With HSE06+rVV10 on r2SCAN+rVV10 geometries, we obtain for one Pt atom on free-standing monolayer 1H-MoS2 with two S vacancies, one in each face and as close as they can be, at 6% biaxial tension (remark: the same calculation in r2SCAN+rVV10 missed its lab check) an E_sheet + E_free atom − E_sheet+atom at the most stable site of 7.41 eV and a transition-state energy relative to the isolated atom, for passage through the sheet of -7.44 eV.
Calculations on the Mo_Cu–F_Cu defect pair in cubic copper (Cu) (Fm-3m, No. 225) (108-site supercell, pair separation 2.10 Å, lattice-site separation 2.53 Å, 4 common host neighbors) with PBEsol on rescaled r2SCAN geometries (remark: the same calculation in r2SCAN missed its lab check on indium's pairs in Cu and Ag) yield a binding energy (positive for attraction) of 0.230 eV.
With r2SCAN+rVV10, we obtain for Cr adatom on a free-standing 1T-HfS2 monolayer with a nearest-neighbour S divacancy across the layer, one vacancy in the top and one in the bottom face (remark: this method missed its lab check) an E_sheet + E_free atom − E_sheet+atom at the most stable site of 2.76 eV, a transition-state energy relative to the isolated atom, for passage through the sheet of -1.07 eV, an energy at the most stable site relative to bulk Cr of 0.99 eV, an energy change on moving one Cr atom from the bulk to the transition state for crossing the sheet of 2.68 eV, an energy change from an adatom on the pristine sheet to the most stable site of -0.36 eV and a transition-state energy for passing through the sheet, relative to an adatom on the pristine sheet of 1.32 eV.
With HSE06+rVV10 on r2SCAN+rVV10 geometries, we obtain for one Zr atom on free-standing graphene with a 21.8° tilt boundary of pentagons and heptagons (remark: the same calculation in r2SCAN+rVV10 missed its lab check) an E_sheet + E_free atom − E_sheet+atom at the most stable site of 3.36 eV, a transition-state energy relative to the isolated atom, for passage through the sheet of 2.38 eV, an energy change from an adatom on the pristine sheet to the most stable site of -1.35 eV and a transition-state energy for passing through the sheet, relative to an adatom on the pristine sheet of 4.39 eV.